DFT results

With a learned potential, on slabs that it relaxed and DFT didn't, we obtain for V2O3 (P2/c) an average surface energy of the equilibrium crystal shape from slabs relaxed with a machine-learned potential rather than DFT of 1.26 J/m2, an area fraction of the dominant facet family in the Wulff shape (MLIP-relaxed slabs, no DFT relaxation) of 44 %, a flatness of the Wulff construction from slabs optimized with a machine-learned interatomic potential and not with DFT of 1.57, an equilibrium morphology elongation (slabs optimised with an ML potential, not with DFT) of 1.07 and a sphericity Ψ of the Wulff construction from slabs optimized with a machine-learned interatomic potential and not with DFT of 0.85.